compound & system & functional & remark & result \\
\hline
V_O near the SiO$_2$/Si(001) interface, model 3 & 0.9 Å into the Si from interface 1, total charge 0, reaction: among the atoms of Si-Si + NH3, a step that breaks N-H and forms Si-H & HISS & one path at one site in one model; not checked against measurements & ΔE$_{IS}$ vs. neutral site + NH$_3$(g) -0.17 eV; final-state energy on the reaction path, measured from the unreacted neutral site and isolated NH$_3$ -0.70 eV \\
a regular Si-O bond near the interface of SiO2 on Si0.75Ge0.25(001) strained to Si & 0.6 Å into the Si0.75Ge0.25 from interface 1, total charge 0, reaction: Si-O + NH3 → Si-NH2 + H-O & r²SCAN & one path at one site in one model; the bonds that change differ from those named; not checked against measurements & ΔE$_{IS}$ vs. neutral site + NH$_3$(g) 0.30 eV; E$_{TS}$ relative to neutral site + NH$_3$(g) 2.15 eV; final-state energy on the reaction path, measured from the unreacted neutral site and isolated NH$_3$ 1.91 eV \\
a regular Hf-O bond near the interface of HfO2 on Si(001) & 1.7 Å into the amorphous HfO2 from interface 1, the upper (001) face of Si against HfO2, total charge 0, reaction: Hf-O + NH3 → Hf-NH2 + H-O & r2SCAN+rVV10 & one path at one site in one model; the bonds that change differ from those named; not checked against measurements & ΔE$_{IS}$ vs. neutral site + NH$_3$(g) 0.70 eV; E$_{TS}$ relative to neutral site + NH$_3$(g) 2.19 eV; final-state energy on the reaction path, measured from the unreacted neutral site and isolated NH$_3$ 1.70 eV \\